1. ZnInGaO4 (indium gallium zinc oxide) in #160, Ag-for-Ga substitution: DD-RSH-CAM (remark: a further charge may be stable) max. stable charge state q 0.00 e, lowest value of q among the stable charge states -2 e
2. elementary step SiBr3N(CH3)2* + * → N(CH3)2* + SiBr3* on Si-terminated TiSi2(111) in the C54 phase: RPBE//rev-vdW-DF2 (remark: a lower path, on which other bonds change too, may exist; only an estimate, as no saddle converged; further bonds break past the saddle; the reactant is unbound in this method, so this means little) ETS − EIS, with the adsorbed reactant as initial state 1.29 eV
3. gaseous GeMe3(Me-amd), name: (N,N'-dimethylacetamidinato)trimethylgermane: ωB97X-D3(BJ) smallest C–Ge–N bond angle 83 degrees, largest C–Ge–N bond angle 158 degrees, θ(N–Ge–N) 54 degrees
4. 2H-WS2 (space group P63/mmc) with As replacing 2.08% of the S atoms (7.7×10²⁰ cm⁻³), non-SOC calculation, bulk layered phase, ordered array of charge-neutral dopants, undoped lattice constants from r2SCAN+rVV10: HSE06 on r2SCAN+rVV10 geometries (remark: this method missed its lab check) hole effective mass from the plasma frequency 0.741 m_e, ħω_p 1.19 eV
5. SH on P's site in free-standing monolayer phosphorene: HSE06 (remark: such sites, shapes and spins missed their lab check) net magnetic moment from spin at q = 0 0.0 Bohr magnetons
6. the reaction CH2C(O)CCO* → CHC(O)CCO* + H* on Ir(211): harmonic transition-state theory on RPBE//rev-vdW-DF2 log₁₀ of the forward rate constant kf (s⁻¹) at 200 °C 10.0, log₁₀ of the forward rate constant kf (s⁻¹) at 300 °C 10.7, log₁₀ of the forward rate constant kf (s⁻¹) at 400 °C 11.2, log10 of the reverse rate constant in s⁻¹ at 300 °C, per site at unit coverages 7.0
7. BaIrIn2 in Cmcm, r2SCAN structure, axes a < c < b: LAK + Boltzmann transport with a constant relaxation time (remark: the same calculation in r2SCAN missed its lab check on Hall coefficients for a constant mean free path; a component's sign depends on the scattering that is assumed; so anisotropic that a polycrystal's value can lie far from the mean) normal Hall coefficient at 295 K (low field along a, negative for n-type conduction) 1.44 ×10⁻¹⁰ m³/C, weak-field ordinary Hall coefficient at 295 K with the magnetic field along the b axis 4.69 ×10⁻¹⁰ m³/C, low-field ordinary Hall coefficient RH at 295 K for B ∥ c 4.00 ×10⁻¹⁰ m³/C, ordinary Hall coefficient R0 in the weak-field limit at 295 K, averaged over directions (negative for electron-like carriers) 3.37 ×10⁻¹⁰ m³/C
8. an adlayer of SiF on Si-terminated tetragonal WSi2(112), 1.24 nm² cell: rev-vdW-DF2 (remark: lies above a mixture of thinner and denser layers in rev-vdW-DF2; may be far too high, as forms that rebuild the surface were set aside) work function of the adsorbate-covered surface at 6.4 per nm² 5.80 eV, q_Bader per adsorbate (average, 6.4 nm⁻²) 0.01 e
9. F-terminated bixbyite In2O3(111) (3.4 F nm⁻²), ligand transfer F* + SiCl2(CH3)2 → Cl* + SiFCl(CH3)2, which hands Cl to a top In atom (originally bonded to 3 O and 3 F), A = 1.78 nm² per surface cell: transition-state theory on HSE06-D3(BJ)//r2SCAN+rVV10 (remark: r2SCAN+rVV10 missed its lab check on barriers) log10 of the pseudo-first-order rate constant in s⁻¹ per free site, from the gas at 1 Torr and 150 °C -3.7, log10 of the pseudo-first-order rate constant in s⁻¹ per free site, from the gas at 1 Torr and 250 °C -3.0, log10 of the pseudo-first-order rate constant in s⁻¹ per free site, from the gas at 1 Torr and 350 °C -2.5, log10 of the rate constant (s⁻¹) from the adsorbed state at 150 °C 1.9, log10 of the rate constant (s⁻¹) from the adsorbed state at 250 °C 3.7, log10 of the rate constant (s⁻¹) from the adsorbed state at 350 °C 4.9
10. otherwise H-terminated Si(001)-(2×1) with rebonded SB steps, reaction PH3(g) → PH2* + H* (dissociative adsorption; PH2 goes to the Si atom and H to the Ge atom) at two neighbouring rebonded atoms at a step's foot (bare Si and bare Ge), lateral cell area of 4.73 nm²: r2SCAN+rVV10 zero-point vibrational contribution to the activation energy out of the adsorbed precursor state -0.11 eV, zero-point energy correction to the transition-state energy relative to the separated reactants -0.02 eV, ZPE correction to the adsorption energy of the unreacted adsorbed state 0.09 eV, difference in zero-point energy between the product and the separated reactants (product minus reactants) 0.05 eV
11. ZrCl4 adsorbed on a free monolayer of WSe2, coverage 0.66 per nm², intact: r2SCAN+rVV10 surface deformation energy 0.00 eV, adsorbate preparation energy 0.02 eV, interaction energy of the deformed adsorbate and surface -0.48 eV, Ec^nl contribution to E_ads -0.35 eV, ΔZPE_ads 0.01 eV, maximum harmonic frequency of the adsorbate 419 cm^-1
12. P at the coincidence interface of Cu(111) with Ta-terminated trigonal Ta2N(0001), one solute atom per 0.72 nm², matched at 13:9 surface cells, rotated by 13.9°, Ta2N strained by -1.2% and -1.2%: PBEsol (remark: not checked against measurements; an idealized interface, with no sites tried inside the Ta2N) E_seg at the most favorable segregation site, relative to a substitutional site in bulk Cu (negative if bound) -0.87 eV